Computed values

gallium nitride, Mn replacing Ga next to P replacing N, charge +2, spin 1, about C3v symmetry, nucleus: Ga with 4 N at 1.94 to 1.98 Å, 4.82 Å from the atom with the most spin
functional: PBEsol on HSE06 geometries
e²qQ/h for ⁶⁹Ga: 11.7 MHz
net spin within the atom's Voronoi cell: 0.000 electrons